1. Cs3Ge2BO7 (C2/c, #15): r²SCAN ⟨V_Bader⟩(Cs) 34.6 Å^3, ⟨V_Bader⟩(Ge) 7.9 Å^3, ⟨V_Bader⟩(B) 1.2 Å^3, ⟨V_Bader⟩(O) 16.3 Å^3
2. Pt3IrV12 (Pmmm, #47): r²SCAN ⟨V_Bader⟩(V) 10.7 Å^3, ⟨V_Bader⟩(Ir) 22.7 Å^3, ⟨V_Bader⟩(Pt) 22.5 Å^3
3. AgPd9Mg2 (P4/mmm, #123): r²SCAN ⟨V_Bader⟩(Mg) 5.3 Å^3, ⟨V_Bader⟩(Pd) 17.5 Å^3, ⟨V_Bader⟩(Ag) 14.9 Å^3
4. Sc12MgAl3 (P4/mmm): r²SCAN ⟨V_Bader⟩(Sc) 17.7 Å^3, ⟨V_Bader⟩(Mg) 30.5 Å^3, ⟨V_Bader⟩(Al) 37.2 Å^3
5. Ir3ZrCa2 (P6_3/mmc, #194): r²SCAN ⟨V_Bader⟩(Ca) 12.8 Å^3, ⟨V_Bader⟩(Zr) 14.4 Å^3, ⟨V_Bader⟩(Ir) 25.4 Å^3
6. Fe2Tb2Si2C (C2/m, #12): r²SCAN ⟨V_Bader⟩(Tb) 16.2 Å^3, ⟨V_Bader⟩(Fe) 13.3 Å^3, ⟨V_Bader⟩(Si) 19.2 Å^3, ⟨V_Bader⟩(C) 12.9 Å^3
7. Mg6Pt2Au (Immm): r²SCAN ⟨V_Bader⟩(Mg) 7.2 Å^3, ⟨V_Bader⟩(Pt) 48.2 Å^3, ⟨V_Bader⟩(Au) 46.5 Å^3
8. ZnNiCo2N (P4/mmm, #123): r²SCAN ⟨V_Bader⟩(Co) 10.6 Å^3, ⟨V_Bader⟩(Ni) 10.8 Å^3, ⟨V_Bader⟩(Zn) 12.2 Å^3, ⟨V_Bader⟩(N) 7.8 Å^3
9. RhZr8 (I4/mmm, #139): r²SCAN ⟨V_Bader⟩(Zr) 21.1 Å^3, ⟨V_Bader⟩(Rh) 25.4 Å^3
10. Pt4PdY (F-43m, #216): r²SCAN ⟨V_Bader⟩(Y) 13.7 Å^3, ⟨V_Bader⟩(Pd) 18.2 Å^3, ⟨V_Bader⟩(Pt) 18.2 Å^3
11. Pt4La2B (P2_1/m, #11): r²SCAN ⟨V_Bader⟩(La) 20.7 Å^3, ⟨V_Bader⟩(Pt) 23.4 Å^3, ⟨V_Bader⟩(B) 7.0 Å^3
12. Sr3PdGa3 (C2/m): r²SCAN ⟨V_Bader⟩(Sr) 22.1 Å^3, ⟨V_Bader⟩(Pd) 28.3 Å^3, ⟨V_Bader⟩(Ga) 32.8 Å^3
13. Ti3Pd2Zn3 (Immm): r²SCAN ⟨V_Bader⟩(Ti) 11.5 Å^3, ⟨V_Bader⟩(Pd) 17.8 Å^3, ⟨V_Bader⟩(Zn) 16.6 Å^3
14. K3VO3S (P21/m): r²SCAN ⟨V_Bader⟩(K) 20.8 Å^3, ⟨V_Bader⟩(V) 8.1 Å^3, ⟨V_Bader⟩(O) 19.0 Å^3, ⟨V_Bader⟩(S) 37.6 Å^3
15. MgPd3B (P4/mbm): r²SCAN ⟨V_Bader⟩(Mg) 5.9 Å^3, ⟨V_Bader⟩(Pd) 19.4 Å^3, ⟨V_Bader⟩(B) 6.5 Å^3
16. Cs2SeS4 (C2/m, #12): r2SCAN+rVV10 ⟨V_Bader⟩(Cs) 36.7 Å^3, ⟨V_Bader⟩(Se) 26.2 Å^3, ⟨V_Bader⟩(S) 28.0 Å^3
17. Ti4Ag3LaO12 (Im-3, #204): r²SCAN ⟨V_Bader⟩(Ag) 14.9 Å^3, ⟨V_Bader⟩(La) 16.0 Å^3, ⟨V_Bader⟩(Ti) 6.8 Å^3, ⟨V_Bader⟩(O) 11.3 Å^3
18. La14MgAl (P4/mmm): r²SCAN ⟨V_Bader⟩(La) 34.6 Å^3, ⟨V_Bader⟩(Mg) 30.3 Å^3, ⟨V_Bader⟩(Al) 37.9 Å^3
19. IrEr6I10 (P-1, #2): r2SCAN+rVV10 ⟨V_Bader⟩(Er) 17.1 Å^3, ⟨V_Bader⟩(Ir) 37.2 Å^3, ⟨V_Bader⟩(I) 46.6 Å^3
20. SrZr2F10 (C2/c): r²SCAN ⟨V_Bader⟩(Sr) 17.4 Å^3, ⟨V_Bader⟩(Zr) 9.7 Å^3, ⟨V_Bader⟩(F) 15.5 Å^3
21. Ba2Zr6BCl17 (I4/m): r2SCAN+rVV10 ⟨V_Bader⟩(Ba) 27.2 Å^3, ⟨V_Bader⟩(Zr) 13.2 Å^3, ⟨V_Bader⟩(B) 16.3 Å^3, ⟨V_Bader⟩(Cl) 29.0 Å^3
22. InNb3 (Cmcm, #63): r²SCAN ⟨V_Bader⟩(Nb) 17.9 Å^3, ⟨V_Bader⟩(In) 21.2 Å^3
23. In6La5Sr (Immm, #71): r²SCAN ⟨V_Bader⟩(Sr) 20.8 Å^3, ⟨V_Bader⟩(La) 26.7 Å^3, ⟨V_Bader⟩(In) 37.0 Å^3
24. GaPt2Ti2Sb (I-42d, #122): r²SCAN ⟨V_Bader⟩(Ti) 10.8 Å^3, ⟨V_Bader⟩(Pt) 25.9 Å^3, ⟨V_Bader⟩(Ga) 16.0 Å^3, ⟨V_Bader⟩(Sb) 23.2 Å^3